Simulation summary

[a collision-limit estimate on r²SCAN-D4//PBE0-D3(BJ)] gas-phase reaction ZrF4(OH2) → ZrF4 + H2O (remark: not checked against measurements): log10 of an upper bound on the high-pressure rate constant in s⁻¹ (200 °C) = 8.6, log10 of an upper bound on the high-pressure rate constant in s⁻¹ (300 °C) = 9.8, log10 of an upper bound on the high-pressure rate constant in s⁻¹ (400 °C) = 10.7
[a collision-limit estimate on CCSD(T)//PBE0-D3(BJ)] gas-phase reaction SnH2(CO) → SnH2 + CO (remark: not checked against measurements; at the collision or kT/h limit): log10 of an upper bound on the high-pressure rate constant in s⁻¹ (400 °C) = 13.1
[a collision-limit estimate on PBE0-D3(BJ)] the gas-phase reaction YCl2(SMe) → YCl2 + SMe (remark: not checked against measurements): log10 of an upper bound on the high-pressure rate constant in s⁻¹ (200 °C) = -21.3, log10 of an upper bound on the high-pressure rate constant in s⁻¹ (300 °C) = -14.4, log10 of an upper bound on the high-pressure rate constant in s⁻¹ (400 °C) = -9.5
[a collision-limit estimate on PBE0-D3(BJ)] gas-phase reaction ZnCl(O2CH) → ZnCl + O2CH (remark: not checked against measurements): log10 of an upper bound on the high-pressure rate constant in s⁻¹ (200 °C) = -25.8, log10 of an upper bound on the high-pressure rate constant in s⁻¹ (300 °C) = -18.0, log10 of an upper bound on the high-pressure rate constant in s⁻¹ (400 °C) = -12.6
[a collision-limit estimate on ωB97M-V//PBE0-D3(BJ)] gas-phase reaction Si(CH2Ph)Cl3 → SiCl3 + CH2Ph (remark: not checked against measurements): log10 of an upper bound on the high-pressure rate constant in s⁻¹ (200 °C) = -18.3, log10 of an upper bound on the high-pressure rate constant in s⁻¹ (300 °C) = -11.6, log10 of an upper bound on the high-pressure rate constant in s⁻¹ (400 °C) = -6.8
[a collision-limit estimate on r²SCAN-D4//PBE0-D3(BJ)] gas-phase reaction Ag(hfac)(SMe2) → Ag(hfac) + Me2S, hfac: hexafluoroacetylacetonato (remark: not checked against measurements): log10 of an upper bound on the high-pressure rate constant in s⁻¹ (200 °C) = 3.5, log10 of an upper bound on the high-pressure rate constant in s⁻¹ (300 °C) = 6.1, log10 of an upper bound on the high-pressure rate constant in s⁻¹ (400 °C) = 7.9
[a collision-limit estimate on r²SCAN-D4//PBE0-D3(BJ)] gas-phase reaction Al(nPr)Cl2 → AlCl2 + nPr (remark: not checked against measurements): log10 of an upper bound on the high-pressure rate constant in s⁻¹ (200 °C) = -13.9, log10 of an upper bound on the high-pressure rate constant in s⁻¹ (300 °C) = -8.1, log10 of an upper bound on the high-pressure rate constant in s⁻¹ (400 °C) = -4.0
[a collision-limit estimate on ωB97M(2)//PBE0-D3(BJ)] the gas-phase reaction ZrF(OH)3 → ZrF(OH)2 + OH (remark: not checked against measurements): log10 of an upper bound on the high-pressure rate constant in s⁻¹ (200 °C) = -40.5, log10 of an upper bound on the high-pressure rate constant in s⁻¹ (300 °C) = -30.5, log10 of an upper bound on the high-pressure rate constant in s⁻¹ (400 °C) = -23.5
[a collision-limit estimate on ωB97M(2)//PBE0-D3(BJ)] gas-phase reaction AuCl(NMe3) → AuCl + NMe3 (remark: not checked against measurements): log10 of an upper bound on the high-pressure rate constant in s⁻¹ (200 °C) = -5.4, log10 of an upper bound on the high-pressure rate constant in s⁻¹ (300 °C) = -1.3, log10 of an upper bound on the high-pressure rate constant in s⁻¹ (400 °C) = 1.6
[a collision-limit estimate on PBE0-D3(BJ)] gas-phase reaction V(NEt2)4 → V(NEt2)3 + NEt2 (remark: not checked against measurements): log10 of an upper bound on the high-pressure rate constant in s⁻¹ (200 °C) = -8.8, log10 of an upper bound on the high-pressure rate constant in s⁻¹ (300 °C) = -3.6, log10 of an upper bound on the high-pressure rate constant in s⁻¹ (400 °C) = 0.0
[a collision-limit estimate on CCSD(T)//PBE0-D3(BJ)] the gas-phase reaction P(SMe)3 → P(SMe)2 + SMe (remark: not checked against measurements): log10 of an upper bound on the high-pressure rate constant in s⁻¹ (200 °C) = -8.7, log10 of an upper bound on the high-pressure rate constant in s⁻¹ (300 °C) = -3.9, log10 of an upper bound on the high-pressure rate constant in s⁻¹ (400 °C) = -0.5
[a collision-limit estimate on r²SCAN-D4//PBE0-D3(BJ)] gas-phase reaction AsI2 → AsI + I (remark: not checked against measurements): log10 of an upper bound on the high-pressure rate constant in s⁻¹ (200 °C) = -6.3, log10 of an upper bound on the high-pressure rate constant in s⁻¹ (300 °C) = -2.5, log10 of an upper bound on the high-pressure rate constant in s⁻¹ (400 °C) = 0.1
[a collision-limit estimate on CCSD(T)//PBE0-D3(BJ)] gas-phase reaction SeCl(OEt) → SeCl + OEt (remark: not checked against measurements): log10 of an upper bound on the high-pressure rate constant in s⁻¹ (200 °C) = -7.4, log10 of an upper bound on the high-pressure rate constant in s⁻¹ (300 °C) = -2.9, log10 of an upper bound on the high-pressure rate constant in s⁻¹ (400 °C) = 0.3
[a collision-limit estimate on PBE0-D3(BJ)] gas-phase reaction Mg(dmamp)2 → Mg(dmamp) + dmamp, dmamp: 1-dimethylamino-2-methyl-2-propoxo (remark: not checked against measurements): log10 of an upper bound on the high-pressure rate constant in s⁻¹ (200 °C) = -28.7, log10 of an upper bound on the high-pressure rate constant in s⁻¹ (300 °C) = -19.8, log10 of an upper bound on the high-pressure rate constant in s⁻¹ (400 °C) = -13.6
[a collision-limit estimate on r²SCAN-D4//PBE0-D3(BJ)] the gas-phase reaction SiMe3(O2CH) → SiMe3 + O2CH (remark: not checked against measurements): log10 of an upper bound on the high-pressure rate constant in s⁻¹ (200 °C) = -32.6, log10 of an upper bound on the high-pressure rate constant in s⁻¹ (300 °C) = -23.6, log10 of an upper bound on the high-pressure rate constant in s⁻¹ (400 °C) = -17.3
[a collision-limit estimate on r²SCAN-D4//PBE0-D3(BJ)] gas-phase reaction V(iBu)4 → V(iBu)3 + iBu (remark: not checked against measurements): log10 of an upper bound on the high-pressure rate constant in s⁻¹ (200 °C) = 0.2, log10 of an upper bound on the high-pressure rate constant in s⁻¹ (300 °C) = 3.7, log10 of an upper bound on the high-pressure rate constant in s⁻¹ (400 °C) = 6.2
[a collision-limit estimate on r²SCAN-D4//PBE0-D3(BJ)] gas-phase reaction [Al(NEt2)3]2 → 2 Al(NEt2)3 (remark: not checked against measurements): log10 of an upper bound on the high-pressure rate constant in s⁻¹ (200 °C) = 3.4, log10 of an upper bound on the high-pressure rate constant in s⁻¹ (300 °C) = 6.6, log10 of an upper bound on the high-pressure rate constant in s⁻¹ (400 °C) = 8.9
[a collision-limit estimate on PBE0-D3(BJ)] the gas-phase reaction Fe(acnac)2 → Fe(acnac) + acnac, acnac: 4-methylamino-3-penten-2-onato (remark: not checked against measurements; a ground state's spin is unsure): log10 of an upper bound on the high-pressure rate constant in s⁻¹ (200 °C) = -30.4, log10 of an upper bound on the high-pressure rate constant in s⁻¹ (300 °C) = -21.5, log10 of an upper bound on the high-pressure rate constant in s⁻¹ (400 °C) = -15.3
[a collision-limit estimate on r²SCAN-D4//PBE0-D3(BJ)] gas-phase reaction ZrF3 → ZrF2 + F (remark: not checked against measurements; a ground state's spin is unsure): log10 of an upper bound on the high-pressure rate constant in s⁻¹ (200 °C) = -56.8, log10 of an upper bound on the high-pressure rate constant in s⁻¹ (300 °C) = -43.9, log10 of an upper bound on the high-pressure rate constant in s⁻¹ (400 °C) = -34.9
[a collision-limit estimate on ωB97M(2)//PBE0-D3(BJ)] gas-phase reaction ReCp(CO)2(NCMe) → ReCp(CO)2 + MeCN, NCMe: acetonitrile (remark: not checked against measurements): log10 of an upper bound on the high-pressure rate constant in s⁻¹ (200 °C) = -2.4, log10 of an upper bound on the high-pressure rate constant in s⁻¹ (300 °C) = 1.1, log10 of an upper bound on the high-pressure rate constant in s⁻¹ (400 °C) = 3.6
[a collision-limit estimate on CCSD(T)//PBE0-D3(BJ)] gas-phase reaction Ni(PMe3)3 → Ni(PMe3)2 + PMe3 (remark: not checked against measurements): log10 of an upper bound on the high-pressure rate constant in s⁻¹ (200 °C) = 2.6, log10 of an upper bound on the high-pressure rate constant in s⁻¹ (300 °C) = 5.3, log10 of an upper bound on the high-pressure rate constant in s⁻¹ (400 °C) = 7.2
[a collision-limit estimate on r²SCAN-D4//PBE0-D3(BJ)] the gas-phase reaction BiH → Bi + H (remark: not checked against measurements; spin-orbit coupling is treated only roughly): log10 of an upper bound on the high-pressure rate constant in s⁻¹ (200 °C) = -8.1, log10 of an upper bound on the high-pressure rate constant in s⁻¹ (300 °C) = -4.0, log10 of an upper bound on the high-pressure rate constant in s⁻¹ (400 °C) = -1.1
[a collision-limit estimate on PBE0-D3(BJ)] gas-phase reaction Zr(CH2SiMe3)Cl3 → ZrCl3 + CH2SiMe3 (remark: not checked against measurements): log10 of an upper bound on the high-pressure rate constant in s⁻¹ (200 °C) = -13.8, log10 of an upper bound on the high-pressure rate constant in s⁻¹ (300 °C) = -7.9, log10 of an upper bound on the high-pressure rate constant in s⁻¹ (400 °C) = -3.8
[a collision-limit estimate on r²SCAN-D4//PBE0-D3(BJ)] the gas-phase reaction CuCp(OH2) → CuCp + H2O (remark: not checked against measurements): log10 of an upper bound on the high-pressure rate constant in s⁻¹ (200 °C) = 4.6, log10 of an upper bound on the high-pressure rate constant in s⁻¹ (300 °C) = 6.6, log10 of an upper bound on the high-pressure rate constant in s⁻¹ (400 °C) = 8.0